NaSbSe2 (space group R-3m) by DFT (PBEsol) -> bulk modulus B 40 GPa
cubic dicalcium silicide by DFT (PBE) -> bulk modulus B 37 GPa
FeHgBa2S4 (space group P4/mmm) by DFT (PBEsol) -> bulk modulus B 38 GPa
YGa2Sc2N5 (space group I-4m2) by SevenNet-l3i5 (machine-learned potential) -> bulk modulus B 148 GPa